## InGaZnO₄ in the amorphous state, O atom (bonded to 2 Ga and 2 Zn; 2.69 Å from the defect) at interstitial H (charge -1; as H on metal; nearest metals Ga at 1.6 Å, In at 2.5 Å, In at 2.8 Å, In at 3.1 Å and Ga at 3.2 Å)
HSE06 on r2SCAN geometries results
remark: such values missed their lab check; a learned potential made the glass; usually not the lowest form at this charge
C_Q (e²qQ/h) of ¹⁷O: 4.25 MHz